According to RPBE on rescaled r2SCAN geometries, I trapped at a vacancy of Ta in TaC [Fm-3m] (remark: not checked against measurements; the small cell strains the interstitial, raising its energy) has a log10 of the vacancy concentration per host atom required to trap 50% of the I at 100 °C of -98.4, a log10 of the vacancy concentration per host atom required to trap 50% of the I at 400 °C of -54.3 and a log10 of the vacancy concentration per host atom required to trap 50% of the I at 800 °C of -33.9.
According to RPBE on rescaled r2SCAN geometries, I trapped at a vacancy of Si in TiSi2 [Fddd] (remark: not checked against measurements; the small cell strains the interstitial, raising its energy) has a log10 of the vacancy concentration per host atom required to trap 50% of the I at 100 °C of -61.2, a log10 of the vacancy concentration per host atom required to trap 50% of the I at 400 °C of -34.0 and a log10 of the vacancy concentration per host atom required to trap 50% of the I at 800 °C of -21.4.
At the RPBE on rescaled r2SCAN geometries level, vacancy-trapped iodine in cubic W (tungsten) [Pm-3n, #223] (the lowest of the inequivalent W sites) (remark: not checked against measurements; the small cell strains the interstitial, raising its energy) shows a log10 of the vacancy concentration per host atom required to trap 50% of the I at 100 °C of -135.3, a log10 of the vacancy concentration per host atom required to trap 50% of the I at 400 °C of -74.9 and a log10 of the vacancy concentration per host atom required to trap 50% of the I at 800 °C of -46.8.
According to RPBE on rescaled r2SCAN geometries, I trapped at a vacancy of N in TaN [P-62m] (remark: not checked against measurements; the small cell strains the interstitial, raising its energy; the small cell strains the trapped impurity, raising its energy) has a log10 of the vacancy concentration per host atom required to trap 50% of the I at 100 °C of -42.5, a log10 of the vacancy concentration per host atom required to trap 50% of the I at 400 °C of -23.5 and a log10 of the vacancy concentration per host atom required to trap 50% of the I at 800 °C of -14.6.